Simulation summary

crystal	space group	system	theory	remark	result
neutral loss of OH on electron ionization of gaseous IrCl2(OH) (products: IrCl2⁺ + OH + 2 e⁻)	-	-	B2GP-PLYP-D3(BJ)//ωB97X-D3(BJ)	not checked against measurements; a ground state's spin is unsure	0 K thermochemical threshold energy 12.58 eV
aqueous GeHF2-SiH3 + HF reaction (Ge–Si cleavage, SiGe cluster model)	-	reactants plus 3 explicit H2O, etchant conc. 1 M, direct non-adduct route	r2SCAN-D4/SMD//B3LYP-D4	this method missed its lab check	relative Gibbs energy of the pre-reactive complex (25 °C, separated reactants as zero) 18.2 kJ/mol; relative Gibbs energy of the TS at 25 °C (Ge-F formation, Ge-Si cleavage and 3 H transfers, separated reactants = 0) 160.0 kJ/mol; Gibbs free energy of the product complex relative to the separated reactants at 25 °C -7.0 kJ/mol
one N2 molecule on free-standing graphene with a ten-atom hole (two fused rings) whose 8 rim atoms each carry one H	-	-	RPBE-D3(0) on r2SCAN+rVV10 geometries	r2SCAN+rVV10 missed its lab check on the few such cases measured; partly strain, at r2SCAN+rVV10's lattice constant; only a gas that has settled in a well meets a barrier	E_TS − E_sheet − E_gas for permeation -0.012 eV
AuGeLi2	No. 216	r²SCAN geometry	r2SCAN + Boltzmann transport with a constant mean free path	not checked against measurements	[ρ(B) − ρ(0)]/ρ(0) (orbital, B ⊥ J, mean of three axes, Bλ = 100 T nm) 0.64 %; [ρ(B) − ρ(0)]/ρ(0) (orbital, B ⊥ J, mean of three axes, Bλ = 1000 T nm) 20 %; ordinary (orbital) longitudinal magnetoresistance averaged over three axes at a field–mean-free-path product of 100 T nm 0.71 %; ordinary (orbital) longitudinal magnetoresistance averaged over three axes at a field–mean-free-path product of 1000 T nm 18 %